Formula  Space group  System  Method  Remark  Result
ZnTe  F-43m  P on Te's site next to a vacancy of Te, charge +1, Cs symmetry, local vibrational mode: the highest of 4, mainly a stretch of Zn-P  r2SCAN  -  harmonic vibrational frequency 378 1/cm; ω_harm (64-site cell, 1 k-point) 380 1/cm
amorphous SiO2 with 4.1 OH per nm²  -  surface O atom (bonded to H and Si, and to Hf of the adsorbate; 0.6 Å below the adsorbate-free surface's top heavy atom) beside intact adsorbed Hf(OEt)4, coverage 0.34 per nm²  r2SCAN on r2SCAN+rVV10 geometries  one small patch, and a learned potential made the glass; the surface is metastable, as it has a lower form; at best metastable, as a reacted form is lower  Bader atomic charge q(O) in the electronic ground state -1.45 e; q_Bader(O) with the core hole (hole charge included) -0.88 e
gas-phase electron-impact dipolar dissociation of W(CO)4(C4H8O) to W(CO)4⁻ + C4H8O⁺ + e⁻  -  thf: tetrahydrofuran  r2SCAN-D4//ωB97X-D3(BJ)  not checked against measurements  thermochemical threshold at 0 K 8.35 eV
AlI3 adsorbed on Al/Ni-terminated NiAl(110) precovered with 3.2 CH2CHCH2 per nm²  -  0.94 nm² cell  rev-vdW-DF2  the layer rearranges into a higher form than its reference, and a lower one may exist  nearest-neighbour Al_ads–Ni_surf distance 2.36 Å; nearest-neighbour I_ads–Ni_surf distance 2.80 Å; maximum Al-I bond length within the adsorbate 2.79 Å
an O vacancy near the interface of amorphous SiO2 on β-Ga2O3(-201)  -  2.9 Å into the β-Ga2O3 from interface 1, total charge 0, reaction: the O vacancy + H2 → 2 H on its cations  r2SCAN + harmonic transition-state theory  one path at one site in one model; only H's modes are counted, with one too many at the saddle; no tunnelling; not checked against measurements  H/D KIE for the forward step at 125 °C 1.7; H/D KIE for the forward step at 400 °C 1.5; kinetic isotope effect on the reverse rate constant, k_H/k_D, at 125 °C 1.2; kinetic isotope effect on the reverse rate constant, k_H/k_D, at 400 °C 1.1
monoclinic ZrO2  P21/c  Sc on Zr's site next to a vacancy of O, charge +1, on the O site with 3 Zr at 2.05 to 2.16 Å  r2SCAN  such values missed their lab check  initial-state O 1s BE shift vs. pristine bulk (one atom, 2.0 Å from defect center) 0.24 eV; initial-state O 1s BE shift vs. pristine bulk (one atom, 2.1 Å from defect center) -0.05 eV; initial-state O 1s BE shift vs. pristine bulk (one atom, 2.3 Å from defect center) -0.02 eV; initial-state O 1s BE shift vs. pristine bulk (one atom, 2.4 Å from defect center) 0.02 eV; initial-state O 1s BE shift vs. pristine bulk (one atom, 2.9 Å from defect center) 0.39 eV; initial-state O 1s BE shift vs. pristine bulk (one atom, 3.0 Å from defect center) 0.09 eV
Si diffusion along the Σ7 (321)[-111] symmetric tilt grain boundary in fcc Al  -  -  PBEsol  the same calculation in r2SCAN missed its lab check  energy of the segregated solute minus that at its most stable site in bulk Al -0.28 eV
clean Si-Co-Si trilayer-terminated CoSi2(111)  -  C atom (bonded to H, 2 C and Ni; one of 6 alike) of intact adsorbed NiCp2, θ = 0.91 nm⁻²  RPBE ΔSCF on r2SCAN+rVV10 geometries  its lab check passed, but had no case like this; partly dissociated, with a bond stretched by over 18%  C 1s binding energy (referenced to the Fermi level, calibrated to one measured line) 284.28 eV
elementary step CH3CHCHC* → CH2CHCHC* + H* on the Al/Cu-terminated θ-CuAl2(101) surface  -  -  optB88-vdW//rev-vdW-DF2  the same calculation in rev-vdW-DF2 missed its lab check  activation energy from the adsorbed reactant 1.31 eV
elemental silicon-I  -  Ga on a lattice site next to Se on a lattice site (GaSi–SeSi), ground-state structure at each charge state q  DD-r2SCAN  -  minimum principal component of the elastic dipole tensor for q = 0 (positive = expansive) 1.7 eV; P_2 (q = 0), elastic dipole tensor eigenvalue with P_1 ≤ P_2 ≤ P_3 (positive for expansion) 5.6 eV; P_1 in the 0 charge state (elastic dipole principal values ordered P_1 ≥ P_2 ≥ P_3, positive for dilatation of the crystal) 5.6 eV
wurtzite zinc monoxide  -  S atom occupying an O lattice site next to a native Zn interstitial (S_O–Zn_i), ground-state structure at each charge state q  HSE06  not checked against measurements  shift of the defect formation energy on -1.5% hydrostatic volume change, q = +2, Fermi level pinned at the valence band maximum 364 meV; shift of the defect formation energy on +1.5% hydrostatic volume change, q = +2, Fermi level pinned at the valence band maximum -357 meV; strain-induced shift in formation energy under -2% in-plane biaxial strain on (001), q = +2, E_F = E_VBM 564 meV; strain-induced shift in formation energy under +2% in-plane biaxial strain on (001), q = +2, E_F = E_VBM -565 meV; change in defect formation energy at -1% strain under uniaxial stress along [100] for charge state +2, most favorable orientation, Fermi level at the VBM 110 meV; change in defect formation energy at +1% strain under uniaxial stress along [100] for charge state +2, most favorable orientation, Fermi level at the VBM -51 meV
abstraction YCl3(g) + CH3(g) → YCl2(g) + CH3Cl(g)  -  -  r2SCAN-D4//ωB97X-D3(BJ)  the same calculation in ωB97M-V missed its lab check on activation energies; the saddle lies below the separated products  enthalpic barrier at 298 K from infinitely separated reactants along the doublet reaction path 115.3 kJ mol⁻¹
one Re adatom on free-standing monolayer 1H-MoS2 with one Mo replaced by Nb  -  -  rev-vdW-DF2 on r2SCAN+rVV10 geometries  the same calculation in r2SCAN+rVV10 missed its lab check; a lower state that displaces an atom of the sheet isn't counted  depth of the deepest binding site below the free-atom energy (positive if bound) 3.97 eV; ΔE_min (ref. adatom on pristine sheet) -2.10 eV
Si–Ge bond oxidation reaction between Si(GeH3)2(OH)-GeH3 (cluster representation of SiGe) and the aqueous H2O2/NH3 system  -  microsolvated by 3 additional waters, 1 M etchant with its components preassociated, oxidation via a stepwise route  LC-ωPBE-D3(BJ)/SMD//B3LYP-D4  this method missed its lab check  ΔG of the reactant complex vs. separated reactants (25 °C) 15.5 kJ mol⁻¹; first transition-state free energy referenced to the reactants at infinite separation (silicon–oxygen bond formation, 25 °C) 75.5 kJ mol⁻¹; ΔG_IM relative to the sum of the isolated reactants (adduct intermediate, T = 25 °C) 44.9 kJ mol⁻¹; Gibbs free energy of TS2 (Ge–O bond formation, Si–Ge and O–O bond cleavage, H transfer) relative to the separated reactants at 25 °C 83.2 kJ mol⁻¹; Gibbs energy ΔG of the post-reactive complex relative to the reactants at infinite separation (25 °C) -426.1 kJ mol⁻¹
zinc blende GaN with Be on 4.17% of the cation sites and Zr on 4.17% of the cation sites  -  stress-free, one quasi-random Ga44Be2Zr2N48 cell  LDA  the same calculation in HSE06 missed its lab check  calculated bandgap energy (counting any defect levels) 1.98 eV
α-Al2O3(0001) (hydroxylated, bridging OH: 15.3 nm⁻²)  -  band of the O-H stretch of hydrogen-bonded OH bonded to two Al (the higher in wavenumber of 2 such; one mode per cell) at the reacting site after the step O-SiMe3* + ZnEt2 → O-ZnEt* + SiMe3Et (earlier: SiMe3(NMe2) binds at O-H and loses NMe2 as HNMe2), 1.4 nm² surface cell  PBEsol  not checked against measurements; another conformer than in r2SCAN+rVV10; the product may have lower forms  IR intensity per cell with the field normal to the surface 0.5 km/mol
O/Ir(111) at θ = 1/4 ML, fcc hollow sites, (2×2)  -  band of the Ir-C stretch of CH2 bonded to C and Ir (one mode per cell) at the reacting site after the step Ru(EtCp)2 → C14H17Ru* + H* (Ru(EtCp)2 dissociates at a C-H bond of an ethyl's CH3), 1.0 nm² surface cell  rev-vdW-DF2  not checked against measurements; the product may have lower forms  IR intensity per cell with the field normal to the surface 0.1 km/mol
bare TiN (100) substrate  -  O atom (bonded to C and Si, and to Ti of the surface; O-C 1.41 Å, O-Si 1.83 Å, O-surface Ti 2.07 Å; one of 2 alike) of intact adsorbed Si(nPr)(OMe)3, θ = 0.56 nm⁻²  PBEsol ΔSCF on r2SCAN+rVV10 geometries  its lab check passed, but had no case like this; the hole is probably overscreened in this small cell  O 1s binding energy (referenced to the Fermi level, calibrated to one measured line) 532.72 eV
F-decorated V_N near the interface between HfO2 and GaN(0001)  -  1.5 Å into the GaN from its (0001) gallium-face interface with HfO2 (interface 1)  HSE06  one site in one model; a metastable level; includes a wider rearrangement of the stack; this method missed its lab check  +2/+1 CTL relative to the GaN VBM 2.92 eV
Cd-doped cubic BN (F-43m) with 1.56% of the B sites substituted (1.3×10²¹ cm⁻³)  -  neutral dopants arranged periodically, fixed undoped r2SCAN cell, without spin-orbit interaction  HSE06 on r2SCAN geometries  not checked against measurements  total spin moment per impurity 1 μB; Cd magnetic moment 0.14 μB; magnetic moment on the neighbours of Cd 0.48 μB
wurtzite-phase GaN(0001) layer between two vanadium (110) contacts held at the same potential  -  8 cation planes thick, bcc V strained to fit the film, single domain, planes counted from the interface that the polarization points away from  r2SCAN+rVV10  not checked against measurements; an interface reacted  cation ⟨q_Bader⟩ in cation layer 7 1.45 e; cation ⟨q_Bader⟩ in cation layer 8 0.55 e
amorphous HfO2 with 6.7 F per nm²  -  surface Hf atom (bonded to 5 O and F, and to Cl of the adsorbate; 3.4 Å below the adsorbate-free surface's top heavy atom) beside intact adsorbed AlCl3, coverage 0.84 per nm²  r2SCAN ΔSCF on r2SCAN+rVV10 geometries  its lab check passed, but had no case like this; one small patch, and a learned potential made the glass; the surface is metastable, as it has a lower form; less sure for a transition metal in a compound  Hf 4f7/2 binding energy shift relative to the substrate peak 0.61 eV; initial-state component of the Hf 4f7/2 binding energy shift with respect to the substrate line 0.59 eV; relaxation contribution to the Hf 4f7/2 chemical shift with respect to the substrate peak 0.02 eV
amorphous In-Ga oxide (In:Ga = 1:5)  -  O atom (bonded to 3 Ga at 1.80 to 2.00 Å), defect-free, quenched sample 7  r2SCAN with semicore states  such values missed their lab check; a learned potential made the glass  C_Q(¹⁷O) 5.34 MHz
reaction Rh(C2H4)2(acac)* → Rh(C2H4)(acac)* + C2H4* on Rh(211) precovered with 7.9 O per nm²  -  1.78 nm² cell, acac: acetylacetonate  rev-vdW-DF2  the surface itself rearranges; DFT didn't follow the whole path  Rh-C bond length in the transition state (breaking bond) 3.16 Å; magnitude of the TS imaginary frequency with the slab atoms held fixed 52 1/cm; net QTAIM charge on the adsorbate in the transition state 0.38 e; zero-point energy correction to the forward activation energy -0.10 eV